DFT results

r²SCAN gives Au<sub>2</sub>YGe [Cmcm, orthorhombic] an Au–Ge nearest-neighbor distance of 2.69 Å and an Y–Ge nearest-neighbor distance of 3.04 Å.
r²SCAN+U gives GaFe<sub>8</sub>Zn<sub>3</sub>O<sub>16</sub> [Pm, monoclinic] a Ga 4p electron count per atom (filled states) of 0.8, a gallium 4p band centre (filled states only, valence band top at zero) of -5.90 eV, an O 2p electron count per atom (filled states) of 5.2 and an oxygen 2p band centre (filled states only, valence band top at zero) of -4.71 eV.
r²SCAN+U predicts that WPaO<sub>4</sub> [I-4m2, tetragonal] has a W-site μ<sub>spin</sub> magnitude (incl. SOC) of 1.38 μ_B.
r²SCAN predicts that PtCr<sub>3</sub>N [P-4m2, tetragonal] has a g(E<sub>F</sub>) of 0.74 per eV per atom.
r²SCAN gives SnTa(PO4)3 [R3c] an electric field gradient (EFG) V<sub>zz</sub> at phosphorus nuclei of -2.05 ×10²¹ V/m² and a η<sub>Q</sub>(P) of 0.22.
r²SCAN gives ruthenium dioxide (RuO<sub>2</sub>) [P2<sub>1</sub>/c, monoclinic] a net magnetization of 0.0 μB/atom.
r²SCAN+U predicts that Mn<sub>2</sub>Si<sub>4</sub>O<sub>11</sub> [P-1, triclinic] has a T<sub>Curie</sub> of 6.1 K, a molecular-field ordering temperature of 34 K, a Weiss temperature of -26 K and a bandwidth of spin-wave excitations of 4.6 meV.
r²SCAN gives MnNa<sub>2</sub>N<sub>2</sub> [Ibam, orthorhombic] an average atomic basin volume of sodium from Bader analysis of 8.9 Å3, an average atomic basin volume of manganese from Bader analysis of 9.3 Å3 and an average atomic basin volume of nitrogen from Bader analysis of 18.9 Å3.